Calculated properties

## SnNbS4, ultrathin sheet
DFT (LDA) results
density of states within about 0.2 eV of the Fermi level: 0.442 states/eV per atom

## orthorhombic Ru2CoHf2Si4 (#44)
DFT-PBEsol results
density of states within about 0.2 eV of the Fermi level: 0.429 states/eV per atom

## trigonal Bi2VCr (#164)
SCAN results
density of states within about 0.2 eV of the Fermi level: 0.412 states/eV per atom
mean Fermi velocity: 3.849 10⁵ m/s
spin polarisation near the Fermi level: 37.67 %
largest spin moment on one atom: 3.303 μB

## cubic TiRu2Nb (#225)
PW91 results
remark: doubtful
density of states within about 0.2 eV of the Fermi level: 0.893 states/eV per atom

## Ta4Mo2RuCo (R-3m), -2% biaxial strain in the (0001) plane
DFT-PBEsol results
density of states within about 0.2 eV of the Fermi level: 0.500 states/eV per atom
spin polarisation near the Fermi level: 44.24 %
largest spin moment on one atom: 0.984 μB
energy relative to the unstrained cell: 16.25 meV/atom
mean in-plane stress, positive in tension: -8.330 GPa

## monoclinic AlCu2Ni (#10), +1% isotropic strain within the (001) plane
optB86b-vdW results
density of states within about 0.2 eV of the Fermi level: 0.448 states/eV per atom
mean Fermi velocity: 5.333 10⁵ m/s

## cubic InSr3 (#225)
DFT-PBE results
density of states within about 0.2 eV of the Fermi level: 0.764 states/eV per atom
mean Fermi velocity: 3.750 10⁵ m/s

## Ti2CO (R-3m)
DFT-PBE results
density of states within about 0.2 eV of the Fermi level: 0.416 states/eV per atom

## orthorhombic TiZrHfN3 (#44), uniaxial strain ε = +0.8% along [100]
DFT-PBEsol results
density of states within about 0.2 eV of the Fermi level: 0.383 states/eV per atom
energy relative to the unstrained cell: 0.833 meV/atom
uniaxial stress, positive in tension: 3.104 GPa

## cubic PtMoSi (#216), in the MoNiSi lattice
DFT-PBEsol results
density of states within about 0.2 eV of the Fermi level: 0.888 states/eV per atom
mean Fermi velocity: 3.183 10⁵ m/s

## tetragonal PdY2O4 (#139)
DFT-PBEsol results
density of states within about 0.2 eV of the Fermi level: 0.273 states/eV per atom

## tetragonal Pt5W2Ta3 (#123)
DFT (LDA) results
remark: doubtful
density of states within about 0.2 eV of the Fermi level: 0.708 states/eV per atom

## CaPd2Ge2 (I4/mmm), +3% biaxial strain in the (001) plane, other dimensions held
DFT-PBE results
density of states within about 0.2 eV of the Fermi level: 0.543 states/eV per atom
energy relative to the unstrained cell: 15.82 meV/atom
mean in-plane stress, positive in tension: 4.387 GPa

## tetragonal Al2RhRu (#123), uniaxially strained by +2% along [110], zero transverse strain
PW91 results
density of states within about 0.2 eV of the Fermi level: 0.452 states/eV per atom
mean Fermi velocity: 4.980 10⁵ m/s

## sudburyite (palladium antimonide) (#194)
DFT-PBE results
density of states within about 0.2 eV of the Fermi level: 0.474 states/eV per atom
mean Fermi velocity: 7.701 10⁵ m/s

## trigonal MoZrCN (#156)
SCAN results
density of states within about 0.2 eV of the Fermi level: 0.708 states/eV per atom
mean Fermi velocity: 3.182 10⁵ m/s